amorphous SiO2 surface with an OH density of 4.1 nm⁻², etch step (*O)2Si(OH)2 + HF(g) → (*O)2SiF(OH) + H2O(g) (HF replacing OH), Si site with initial Si–O bond lengths of 1.60, 1.63, 1.64 and 1.64 Å, cell area 1.45 nm² by rev-vdW-DF2//r2SCAN+rVV10 (remark: r2SCAN+rVV10 missed its lab check on barriers; one patch of a glass that a learned potential made; one site of one small amorphous model; the surface is metastable, as it has a lower form) -> activation barrier (from the adsorbed state) 0.81 eV, transition-state energy (relative to the separated reactants) 0.25 eV, reverse barrier (from the adsorbed products) 0.48 eV